compound & symmetry & theory & remark & ΔH$_{mix}$ relative to AgCl (P42/mnm) and AgBr (P42/mnm) [meV atom⁻¹] \\
\hline
Ag$_{4}$BrCl$_{3}$ & Amm2 & LDA & doubtful: it includes the strain energy of another functional's geometry & 1.847 \\
Ag$_{2}$BrCl & Cmmm & AM05 & doubtful: it includes the strain energy of another functional's geometry & 0.538 \\